## MgGeCSe (space group Pmm2)
BLYP results
remark: doubtful
electron effective mass m*: 0.38 m0